Au₂Se [#224] was studied in PET-OMAD-S (machine-learned potential), where its G_H equals 7.25 GPa, its Young's modulus E in the Hill approximation equals 21.03 GPa, its second-order elastic constant C11 equals 74.65 GPa, its second-order elastic constant C12 equals 67.79 GPa, its second-order elastic constant C44 equals 11.90 GPa and its VRH Poisson's ratio equals 0.450.
Cd₆TeS₅ [#157] was studied in PET-OMat-S+D3(BJ) (machine-learned potential), where its G_H equals 14.88 GPa, its Young's modulus E in the Hill approximation equals 40.91 GPa, its second-order elastic constant C11 equals 75.21 GPa, its second-order elastic constant C12 equals 47.05 GPa, its second-order elastic constant C13 equals 39.46 GPa and its second-order elastic constant C33 equals 86.83 GPa.
L12 Ir₃U was studied in PET-OMat-S (machine-learned potential), where its G_H equals 133.9 GPa, its Young's modulus E in the Hill approximation equals 342.9 GPa, its second-order elastic constant C11 equals 416.2 GPa, its second-order elastic constant C12 equals 181.6 GPa, its second-order elastic constant C44 equals 146.4 GPa and its VRH Poisson's ratio equals 0.280.
AlGa₂PTe₃ [#8] was studied in MACE-MPA-0 (machine-learned potential), where its G_H equals 19.94 GPa, its Young's modulus E in the Hill approximation equals 51.27 GPa, its VRH Poisson's ratio equals 0.286, its longitudinal wave velocity of the polycrystalline aggregate equals 3.725 km/s, its aggregate shear-wave velocity V_S equals 2.041 km/s and its Debye temperature from elastic constants equals 221.1 K.
Al₂CrZr₃C₂ [#156] was studied in PET-OMat-S (machine-learned potential), where its G_H equals 84.19 GPa, its Young's modulus E in the Hill approximation equals 205.8 GPa, its second-order elastic constant C11 equals 229.8 GPa, its second-order elastic constant C12 equals 70.42 GPa, its second-order elastic constant C13 equals 71.27 GPa and its second-order elastic constant C33 equals 227.1 GPa.
BiPrSe₃ [#63] was studied in PET-OMat-S (machine-learned potential), where its G_H equals 22.29 GPa, its Young's modulus E in the Hill approximation equals 59.23 GPa, its VRH Poisson's ratio equals 0.328, its longitudinal wave velocity of the polycrystalline aggregate equals 3.591 km/s, its aggregate shear-wave velocity V_S equals 1.815 km/s and its Debye temperature from elastic constants equals 197.6 K.
Within PET-MAD-S 1.6 (machine-learned potential), Cu₂Rb₅KBr₄ [#12] is found to have a G_H of 6.24 GPa, a Young's modulus E in the Hill approximation of 15.71 GPa, a VRH Poisson's ratio of 0.258, a longitudinal wave velocity of the polycrystalline aggregate of 2.498 km/s, an aggregate shear-wave velocity V_S of 1.427 km/s and a Debye temperature from elastic constants of 136.7 K.
silver perrhenate [#110] was studied in r2SCAN, where its G_H equals 8.78 GPa, its Young's modulus E in the Hill approximation equals 23.99 GPa, its second-order elastic constant C11 equals 38.93 GPa, its second-order elastic constant C12 equals 15.87 GPa and its second-order elastic constant C13 equals 29.54 GPa.
TaW4Mo5 [P4/mmm] was studied in MACE-MPA-0 (machine-learned potential), where its G_H equals 131.6 GPa, its Young's modulus E in the Hill approximation equals 349.0 GPa, its second-order elastic constant C11 equals 562.9 GPa, its second-order elastic constant C12 equals 216.7 GPa, its second-order elastic constant C13 equals 219.6 GPa and its second-order elastic constant C33 equals 565.9 GPa.
CuLi₂AsS₄ [#121] was studied in MACE-MPA-0 (machine-learned potential), where its G_H equals 17.63 GPa, its Young's modulus E in the Hill approximation equals 45.92 GPa, its second-order elastic constant C11 equals 54.09 GPa, its second-order elastic constant C12 equals 35.09 GPa, its second-order elastic constant C13 equals 29.65 GPa and its second-order elastic constant C33 equals 52.63 GPa.
Within MACE-MPA-0 (machine-learned potential), PdZn [Pmmn] is found to have a G_H of 22.63 GPa, a Young's modulus E in the Hill approximation of 63.36 GPa, a VRH Poisson's ratio of 0.400, a longitudinal wave velocity of the polycrystalline aggregate of 3.764 km/s, an aggregate shear-wave velocity V_S of 1.538 km/s and a Debye temperature from elastic constants of 210.6 K.
Sn₃CuAuCo [#164] was studied in MACE-MPA-0 (machine-learned potential), where its G_H equals 31.06 GPa, its Young's modulus E in the Hill approximation equals 83.23 GPa, its second-order elastic constant C11 equals 120.6 GPa, its second-order elastic constant C12 equals 73.96 GPa, its second-order elastic constant C13 equals 61.01 GPa and its second-order elastic constant C33 equals 147.9 GPa.
Ag₂Ni₇ [#189] (on the lattice of Ni7Cu2) was studied in r2SCAN (remark: doubtful), where its G_H equals 44.03 GPa, its Young's modulus E in the Hill approximation equals 125.9 GPa, its second-order elastic constant C11 equals 376.2 GPa, its second-order elastic constant C12 equals 318.3 GPa, its second-order elastic constant C13 equals 191.2 GPa and its second-order elastic constant C33 equals 530.9 GPa.
Ni₂PtCo₃ [#141] was studied in PET-OMat-S (machine-learned potential), where its G_H equals 93.78 GPa, its Young's modulus E in the Hill approximation equals 237.3 GPa, its second-order elastic constant C11 equals 242.3 GPa, its second-order elastic constant C12 equals 121.1 GPa, its second-order elastic constant C13 equals 135.7 GPa and its second-order elastic constant C33 equals 247.4 GPa.
Ta2NbMo3 [R-3m] (on the lattice of Hf2NbMo3) was studied in PET-MAD-S 1.6 (machine-learned potential), where its G_H equals 61.15 GPa, its Young's modulus E in the Hill approximation equals 166.0 GPa, its second-order elastic constant C11 equals 289.0 GPa, its second-order elastic constant C12 equals 157.6 GPa, its second-order elastic constant C13 equals 150.7 GPa and its second-order elastic constant C33 equals 255.4 GPa.
In₂MgSiN₄ [#121] was studied in r2SCAN, where its G_H equals 78.15 GPa, its Young's modulus E in the Hill approximation equals 201.7 GPa, its second-order elastic constant C11 equals 237.7 GPa, its second-order elastic constant C12 equals 114.3 GPa and its second-order elastic constant C13 equals 135.5 GPa.